DFT results

| compound | space group | system | functional | remark | energy of formation [eV per atom] | measured |
|---|---|---|---|---|---|---|
| trigonal Ga3AlP2Sb2 | P3m1 | - | DFT-PBEsol | - | -0.2 | - |
| trigonal Sn3S2Se4 | P3m1 | - | PBE+D3(BJ) | - | -0.4 | - |
| YTaSe4 | P-6m2 | - | r²SCAN+D3(BJ) | - | -1.0 | - |
| tetragonal Rb3NbSe4 | I-42m | - | DFT-PBE | - | -1.1 | - |
| monoclinic Sc5InN6 | C2/m | - | DFT-PBEsol | - | -1.7 | - |
| rhombohedral InBNSb | R3m | - | DFT-PBEsol | doubtful: it includes the strain energy of another functional's geometry | 0.1 | - |
| SnSi3O8 | Fmm2 | - | DFT-PBE | - | -2.3 | - |
| Mg4Cu3O7 | R-3m | - | DFT-PBE | - | -1.7 | - |
| monoclinic HfRuTi2O8 | P2 | - | DFT-PBEsol | doubtful: it includes the strain energy of another functional's geometry | -2.7 | - |
| Li2BC2 | I4/mmm | - | PET-MAD-S 1.6 (machine-learned potential) | - | 0.7 | - |
| cubic FePb2TaS6 | Fm-3m | - | DFT-PBE | - | -0.3 | - |
| orthorhombic IrRuGeSi | Pmn21 | - | DFT-PBEsol | - | -0.5 | - |
| tetragonal FeNi3CuAl3 | P4mm | - | DFT-PBE | - | -0.4 | - |
| cubic YNi | Pm-3m | - | r²SCAN+rVV10 | doubtful: it includes the strain energy of another functional's geometry | -0.3 | - |
| hexagonal Ni8In3Bi | P-6m2 | - | DFT-PBE | - | 0.0 | - |
| hexagonal Ni3Co3Al2 | P-6m2 | - | DFT-r2SCAN | doubtful: it includes the strain energy of another functional's geometry | -0.3 | - |
| Mn2Co3Au3 | P-4m2 | - | MACE-MPA-0 (machine-learned potential) | - | 0.1 | - |
| MgCd2ZnSe4 | Pm | - | MACE-MPA-0 (machine-learned potential) | - | -0.8 | - |
| orthorhombic Mn2Co2N | Cmmm | - | DFT-r2SCAN | doubtful: it includes the strain energy of another functional's geometry | -0.2 | - |
| trigonal HfZr2O6 | P-3m1 | - | DFT-r2SCAN | doubtful: it includes the strain energy of another functional's geometry | -3.8 | - |
| hexagonal ZrCl3 | P63/mcm | - | PET-OMat-S (machine-learned potential) | doubtful: it includes the strain energy of another functional's geometry | -1.9 | ZrCl3 (phase not stated): formation enthalpy -171 kcal/mol (298 K) |
| trigonal K3NaAu8 | P3m1 | - | PET-OMat-S (machine-learned potential) | - | -0.3 | - |
| orthorhombic CdGa2Bi2 | Cmmm | - | DFT-r2SCAN | - | 0.2 | - |
| ScVSn2 | Pmn21 | spins ferromagnetic | DFT-r2SCAN | doubtful: it includes the strain energy of another functional's geometry | -0.2 | - |